Computed values

Q: What does HSE06 on r2SCAN geometries give for an In atom (bonded to 6 O at 2.05 to 2.42 Å) in non-crystalline InGaZnO4 formed by cooling at 3 kelvin per picosecond (pristine structure from quench run 3) (remark: such values missed their lab check, which had only other elements; a learned potential made the glass)?
A: The ¹¹⁵In quadrupolar coupling constant C_Q is 290 MHz.

Task: estimate the transition-state theory on HSE06-D3(BJ)//r2SCAN+rVV10 result for bis(acetylacetonato)dicarbonylruthenium adsorbed on a full inhibitor layer of acetic acid (bound by AcOH + OH* → C2H3O2* + H2O; 3.4 per nm²), less one molecule per cell, on a-SiO2 with a surface OH coverage of 4.1 per nm² (1.45 nm² surface unit cell, gas-phase pressure of 10 Pa) (remark: not checked against measurements; one patch of a glass that a learned potential made; the slab has a lower form; with estimated vibrations).
Answer: common logarithm of the fraction of sites occupied by the intact molecule at equilibrium at 250 °C, disregarding reactions -5.4